Calculated properties

Pd2K2RbCsP4 (Amm2); r2SCAN+rVV10; cell volume per atom: 27.0 A^3/atom